Calculated properties

formula & symmetry & theory & result \\
\hline
CaAg10Ga2 & Fmmm & r2SCAN & imaginary dielectric function ε$_{2}$ (interband only) at 0.5 eV 124; imaginary dielectric function ε$_{2}$ (interband only) at 0.75 eV 75; imaginary dielectric function ε$_{2}$ (interband only) at 1 eV 47; imaginary dielectric function ε$_{2}$ (interband only) at 1.25 eV 24; imaginary dielectric function ε$_{2}$ (interband only) at 1.5 eV 20; imaginary dielectric function ε$_{2}$ (interband only) at 2 eV 9.2 \\
Y2ZnSi3 & Imm2 & r2SCAN & average Bader volume per Y atom 15.9 Å³; average Bader volume per Zn atom 18.7 Å³; average Bader volume per Si atom 21.4 Å³ \\
tetragonal Zn-Ga-Sn compound ZnGa$_{2}$Sn$_{2}$ & P4/mbm & r2SCAN & width of the energy range where the principal components of Re ε differ in sign 0.00 eV; mean imaginary part of the interband dielectric function from 800 to 2500 nm 101 \\
trigonal Cs$_{3}$RbZn$_{2}$F$_{9}$ (cesium rubidium zinc fluoride) & P$\bar{3}$m1 & r2SCAN & DOS at E$_{F}$ 0.30 per eV per atom \\